Calculated properties

- (100) InBi surface in P4/nmm, film thickness 7.3 Å: GGA-PBEsol avg. NN distance r$_{NN}$ 3.209 Å, vertical distance between the film's topmost and bottommost nuclei 4.843 Å, min. internuclear distance 3.156 Å
- WAu in Pm-3m: GGA-PBE avg. NN distance r$_{NN}$ 2.799 Å, unit-cell parameter a 3.232 Å, average distance from W to its 8 nearest neighbors 2.799 Å, average distance from Au to its 8 nearest neighbors 2.799 Å
- TaNbW$_{2}$S$_{8}$, free-standing 2D crystal: GGA-PBEsol avg. NN distance r$_{NN}$ 2.413 Å, thickness between the outermost atoms 3.129 Å, unit-cell parameter a 6.463 Å, unit cell dimension b 11.21 Å, average distance from Nb to its 6 nearest neighbors 2.447 Å, average distance from Ta to its 6 nearest neighbors 2.442 Å
- Zr$_{2}$SSe$_{2}$Te in Pm, free-standing 2D crystal, number of layers: 2: PBE+D3(BJ) avg. NN distance r$_{NN}$ 2.651 Å, thickness between the outermost atoms 9.807 Å, avg. interlayer spacing 6.277 Å
- (001) Pb$_{3}$Se$_{2}$Te surface in Immm, film thickness 13.2 Å: r²SCAN avg. NN distance r$_{NN}$ 2.941 Å, vertical distance between the film's topmost and bottommost nuclei 11.17 Å, min. internuclear distance 2.889 Å
- tungsten vanadium sulfide (WVS4) in #59, 2D form, thickness of 2 layers: rev-vdW-DF2 avg. NN distance r$_{NN}$ 2.365 Å, thickness between the outermost atoms 9.094 Å, avg. interlayer spacing 6.031 Å
- (100) K$_{2}$NiAs$_{2}$ surface in Cmcm, film thickness 6.4 Å: LDA avg. NN distance r$_{NN}$ 2.596 Å, vertical distance between the film's topmost and bottommost nuclei 4.463 Å, min. internuclear distance 2.288 Å
- (11-20) Ga$_{4}$P$_{2}$AsSb surface in R3m, film thickness 8.0 Å: GGA-PBEsol avg. NN distance r$_{NN}$ 2.399 Å, vertical distance between the film's topmost and bottommost nuclei 7.282 Å, min. internuclear distance 2.321 Å
- BP in P-6m2, free-standing 2D crystal, number of layers: 2: rev-vdW-DF2 avg. NN distance r$_{NN}$ 1.855 Å, thickness between the outermost atoms 3.643 Å, avg. interlayer spacing 3.629 Å
- (10-10) Pd$_{2}$Si surface in P-62m, film thickness 22.6 Å: GGA-PBE avg. NN distance r$_{NN}$ 2.459 Å, vertical distance between the film's topmost and bottommost nuclei 21.07 Å, min. internuclear distance 2.379 Å
- (10-10) wurtzite HgTe surface, film thickness 4.0 Å: GGA-PBEsol avg. NN distance r$_{NN}$ 2.752 Å, vertical distance between the film's topmost and bottommost nuclei 2.084 Å, min. internuclear distance 2.752 Å
- (10-10) Na$_{2}$Pt surface in P6$_{3}$/mmc, film thickness 4.2 Å: GGA-PBEsol avg. NN distance r$_{NN}$ 2.718 Å, vertical distance between the film's topmost and bottommost nuclei 4.721 Å, min. internuclear distance 2.641 Å
- 4Hc-TaSe$_{2}$, free-standing 2D crystal, 1L: PBE+D3(BJ) avg. NN distance r$_{NN}$ 2.602 Å, thickness between the outermost atoms 3.364 Å, unit-cell parameter a 3.438 Å
- (11-20) CSi$_{7}$ surface in P3m1, film thickness 5.4 Å: GGA-PBEsol avg. NN distance r$_{NN}$ 2.166 Å, vertical distance between the film's topmost and bottommost nuclei 4.481 Å, min. internuclear distance 1.662 Å
- W4SeTe7 in Pm, sheet, 2 layers: PBE+D3(BJ) avg. NN distance r$_{NN}$ 2.716 Å, thickness between the outermost atoms 24.37 Å, avg. interlayer spacing 13.57 Å
- (100) Ga$_{3}$As$_{2}$P surface in I-4m2, film thickness 4.0 Å: r²SCAN avg. NN distance r$_{NN}$ 2.338 Å, vertical distance between the film's topmost and bottommost nuclei 3.484 Å, min. internuclear distance 2.271 Å